r2SCAN with semicore states gives an O atom (bonded to 1 Ga and 3 Zn at 1.85 to 2.09 Å) in amorphous Ga-Zn mixed oxide with a molar Ga-to-Zn ratio of 1:5 (non-defective cell, melt-quench realization 5) (remark: such values missed their lab check; a learned potential made the glass; the sign means little, as η is near 1) a C_Q(¹⁷O) of 2.79 MHz.
CCSD(T)//ωB97X-D3(BJ) predicts that the gas-phase ion-pair formation e⁻ + Ga(SMe)3 → Ga(SMe)2⁺ + SMe⁻ + e⁻ (remark: not checked against measurements) has a thermochemical threshold at 0 K of 8.35 eV.
rev-vdW-DF2 predicts that CH3F(ads) → CH3(ads) + F(ads) on RuAl(110) with mixed Al/Ru termination (remark: the saddle is mainly another motion than the bond's breaking; further bonds break past the saddle) has a carbon-fluorine distance in the activated complex (bond being broken) of 1.40 angstrom, a magnitude of the imaginary frequency at the transition state in the rigid-slab approximation of 939 cm^-1, a net QTAIM charge on the adsorbate in the transition state of -0.22 e and a ZPVE correction to the forward barrier height of -0.16 eV.
r2SCAN gives an O atom (bonded to 1 In, 2 Ga and 1 Zn; to 1 In and 2 Ga without the defect; 3.96 Å from the defect) at an O vacancy holding two H (charge +2; as one H on metal and a hydroxyl; the missing O was bonded to 2 Ga and 1 Zn; nearest metals Ga at 1.8 Å, Ga at 1.9 Å, Zn at 2.6 Å, Ga at 2.9 Å and Ga at 3.7 Å) in amorphous In-Ga-Zn-O (In:Ga:Zn = 1:4:1) (remark: not checked against measurements; a learned potential made the glass; without the cell's charged background, about 0.2 eV higher per unit of positive charge; with the core hole its sign may differ) an initial-state chemical shift of the O 1s binding energy from its mean in the defect-free film of 0.01 eV and an O 1s binding energy shift in the initial-state approximation, relative to the same atom without the defect of 0.32 eV.
RPBE+D4 predicts that P in place of Ti at the coincidence-lattice heterointerface of C54 TiSi2(001) and a graphene bilayer (0.59 nm² of interface per solute atom, supercell of 1:4 surface unit cells, rotated 0.1°, graphene strain -2.8% and -3.4%, cell setting with a shortest and c longest) (remark: the same calculation in r2SCAN missed its lab check; an idealized interface, with no sites tried inside the graphene; may depend strongly on the coverage; the fracture surfaces are metastable) has a solute-induced change in the work of separation per solute atom in the Rice-Wang model, solute on the TiSi2 side after fracture (negative = embrittling) of 0.32 eV.
LAK on r2SCAN geometries gives an O atom (bonded to 3 In at 2.08 to 2.13 Å) (the higher in coupling of 2 such) in amorphous In-Ga-Zn-O (In:Ga:Zn = 3:1:1) (non-defective cell, melt-quench realization 8) (remark: such values missed their lab check; a learned potential made the glass) a C_Q(¹⁷O) of 4.99 MHz.
r2SCAN on r2SCAN+rVV10 geometries predicts that a surface O atom (bonded to H and 2 Zn; accepting an H bond from O; 0.2 Å above the adsorbate-free surface's top heavy atom; one of 2 alike) beside intact adsorbed SiMe2(NMe2)2 on hydroxylated w-ZnO(0001) with a bridging OH coverage of 5.6 nm⁻² (adsorbed at a surface density of 0.92 × 10¹⁴ per cm²) (remark: the slab has an unscreened polarization field; a bond of the surface opens) has an initial-state Bader charge of O (no core hole) of -1.26 e and a Bader charge on O in the core-hole state, including the charge of the hole of -0.82 e.
DD-r2SCAN gives substitutional Pd on the Mg site in periclase (magnesium oxide) (M_tot = 1 μ_B at q = -1, M_tot = 0 μ_B at q = -2) (remark: such values missed their lab check) a structural relaxation energy of the q = -1 state from the atomic positions of the q = -2 state of 1.54 eV, a SHR in charge state -1, from the geometry of charge state -2 of 38, an effective vibrational quantum ħΩ at charge -1 along the generalized coordinate Q between charge states -1 and -2 of 33 meV, a structural relaxation energy of the q = -2 state from the atomic positions of the q = -1 state of 1.44 eV, a SHR in charge state -2, from the geometry of charge state -1 of 37 and an effective vibrational quantum ħΩ at charge -2 along the generalized coordinate Q between charge states -1 and -2 of 32 meV.
transition-state theory on r2SCAN+rVV10 predicts that the reaction OH* + phenol → OPh* + H2O (surface group's replacement) on hydroxylated (001) surface of anatase TiO2, bearing 4.7 terminal OH groups per square nanometre (1.28 nm² surface cell) (remark: not checked against measurements; the products lie above the transition state) has a log10 of the reaction rate per free site in s⁻¹ from the gas at 1 Torr and 200 °C of 4.4, a log10 of the reaction rate per free site in s⁻¹ from the gas at 1 Torr and 300 °C of 3.6, a log10 of the reaction rate per free site in s⁻¹ from the gas at 1 Torr and 400 °C of 3.1, a log10 of the rate constant in s⁻¹ from the adsorbed state at 100 °C of 6.9, a log10 of the rate constant in s⁻¹ from the adsorbed state at 200 °C of 8.1 and a log10 of the rate constant in s⁻¹ from the adsorbed state at 300 °C of 8.9.
rev-vdW-DF2 gives the reaction MoH2Cp2* → MoH2(cyclo[CCHCHCHCH])(Cp)* + H* on Mo(110) precovered with 11.4 O per nm² (surface cell area 1.75 nm²) (remark: this method missed its lab check on clean surfaces' barriers; an adsorbate's ring lies on the surface, and has nearly left its metal; the layer has a lower arrangement that the search missed; the barrier may be far too high, as the path may not begin at the reactant's lowest pose) an intrinsic activation energy of the surface step, from the adsorbed reactant of 0.99 eV.
ωB97X-D3(BJ) predicts that gaseous S(NEt2)2⁻ (doublet, in loosely held pieces, anion of: bis(diethylamido)sulfur) (remark: the ion is at best metastable) has a zero-point energy of 7.499 eV.
PBEsol on HSE06 geometries predicts that a defect pair of substitutional Al on the Hf site and substitutional Y on the Hf site in m-hafnium oxide (charge -1, spin 1/2, about C1 symmetry, nucleus: Hf with 7 O at 2.07 to 2.21 Å, 3.17 Å from the atom with the most spin) (remark: this charge is never the stable one; the isotropic part lacks core polarization) has an A_iso(¹⁷⁷Hf) of -7.99 MHz and a ¹⁷⁷Hf anisotropic hyperfine parameter b (A∥ = a + 2b) of -0.33 MHz.
r2SCAN molecular dynamics predicts that one impact of a neutral 25 eV Ar atom on β-Si3N4(0001), 6.0 nm⁻² NH2 + 6.0 nm⁻² NH, + 2.7 nm⁻² HCl (normal incidence, aimed 0.1 Å from the highest Si atom, on a line passing 1.66 Å from H 4.3 Å above the top and 1.73 Å from N 3.3 Å above the top, slab at 0 K, depth measured below the host's highest atom, negative above it) (remark: the total energy wasn't well conserved; one trajectory, not a mean) has a potential energy gain after 1.2 fs of -0.01 eV, a potential energy gain after 7.1 fs of 0.01 eV, a potential energy gain after 13 fs of 0.25 eV, a potential energy gain after 18.9 fs of 1.10 eV, a potential energy gain after 25 fs of 2.17 eV and a potential energy gain after 31.2 fs of 2.18 eV.
LDA on PBEsol geometries predicts that amorphous W54Si36C10 (melt-quenched) (remark: a learned potential made the glass) has an electronic density of states at the Fermi energy of 0.47 states/(eV atom).
TASK on r2SCAN+rVV10 geometries predicts that a shorted capacitor of polar (Pca21) Hf0.5Zr0.5O2 (001) between Si-ended CoSi2(001) electrodes (10 cation planes thick, ordered alloy, fluorite-type CoSi2 strained to fit the film, abrupt single-domain model, polarization counted from cubic fluorite) (remark: the same calculation in r2SCAN+rVV10 missed its lab check; the electrode is strained by up to 5.1%; includes any change in the interface's bonding) has a change in electron Schottky barrier height on polarization reversal (P away from minus toward the electrode) of -0.05 eV.
r2SCAN+rVV10 gives a single Re adatom on Fe(100) (remark: this method missed its lab check on barriers) a surface migration energy by the hopping mechanism, easiest direction of 1.007 eV and an adatom–surface atom exchange barrier, Eex of 0.818 eV.
r2SCAN ΔSCF on HSE06 geometries gives a Hf atom (bonded to 6 O at 1.95 to 2.32 Å; 2.7 Å from the defect's centre; 1.3 Å into the orthorhombic Hf0.5Zr0.5O2 from the interface) at an O vacancy (charge +2; 3.0 Å into the orthorhombic Hf0.5Zr0.5O2 from the interface) in a stack of o-Hf0.5Zr0.5O2(100)/a-SiO2 heterostructure (remark: atoms' shifts narrowly missed their lab check; one small model of the interface; the alloy is an ordered stand-in; the frozen core made Hf's shifts 21% too large in test molecules) a Hf 4f core-level shift vs. the average line in pristine orthorhombic Hf0.5Zr0.5O2 of 0.18 eV.
LAK on r2SCAN geometries predicts that an O atom (bonded to 1 Ga and 2 Zn; 2.42 Å from the defect) at interstitial H (charge -1; as H on metal; nearest metals Zn at 1.6 Å, Ga at 1.8 Å, Ga at 2.9 Å, Zn at 3.1 Å and Zn at 3.2 Å) in amorphous Ga-Zn mixed oxide with a molar Ga-to-Zn ratio of 2:1 (remark: such values missed their lab check; a learned potential made the glass; usually not the lowest form at this charge) has a C_Q(¹⁷O) of -3.09 MHz.
r2SCAN predicts that missing O atom near the interface of amorphous SiO2 with amorphous InGaZnO4 (distance from interface 1 into the amorphous SiO2: 0.3 Å) (remark: one site in one model; one charge is only metastable; a nearby site is lower; a lower state of another sort isn't counted; the same calculation in HSE06 missed its lab check) has a +2/+1 CTL referenced to the VBM of amorphous InGaZnO4 of 1.91 eV and a +2/0 CTL referenced to the VBM of amorphous InGaZnO4 of 1.69 eV.
r2SCAN+rVV10 predicts that an Os adatom on Hf(0001) (remark: this method missed its lab check on barriers; the program warned about an electronic state; the slab's magnetism may be an artefact) has a surface migration energy by the hopping mechanism, easiest direction of 0.242 eV.
HSE06 predicts that a defect pair of substitutional N on the O site and a vacancy on the O sublattice in cubic yttrium oxide [#206] (charge +2, spin 1/2, about C1 symmetry, nucleus: Y with 4 O at 2.16 to 2.24 Å and 1 N at 2.21 Å, 2.21 Å from the atom with the most spin) has a Voronoi spin population of the atom of 0.027 electrons, an atomic s spin population ρs (PAW sphere) of 0.004 electrons, a p-orbital spin population in the atom's PAW sphere of 0.034 electrons, an atomic d spin population ρd (PAW sphere) of 0.029 electrons and a f-electron spin density integrated over the atomic PAW sphere of 0.009 electrons.
rev-vdW-DF2 predicts that CO on TiN(111) covered by a full layer of F at the positions the next N atoms would take (molecularly adsorbed at 1.08 per nm²) (remark: an idealized termination; a bond of the surface opens) has a min. d(C–Ti), adsorbate C to surface Ti of 1.88 angstrom.
r2SCAN+rVV10 predicts that the reaction Ti-O + H2 → Ti-H + H-O of one molecule with one Ti-O bond in amorphous SrTiO3 network (one site chosen for a low-lying TS, bond length 1.79 Å, attacked Ti neighbors: 5 O, leaving O neighbors: 1 Ti + 3 Sr, angles to the bond: 108°, 119°, 131°) (remark: barely checked against measurements; a learned potential made the glass; other bonds change too; probably about 0.2 eV too low, to judge by coupled cluster on molecules; the search is unsure in glasses with a metal; reducing the cations instead may be far more favourable; includes the molecule's move from another atom, where it may react more easily; the attacked bond doesn't fully break) has an ETS − E(lowest state of the molecule beside the bond) of 0.42 eV.
r2SCAN-D4/SMD//B3LYP-D4 with no outer waters predicts that the aqueous conversion of [CuI2(H2O)3] (square pyramidal, doublet) to [CuI2(H2O)2] (square planar, doublet) (mass-balanced with liquid-phase water) (remark: not checked against measurements) has a ΔG° at 25 °C of 2.5 kJ/mol.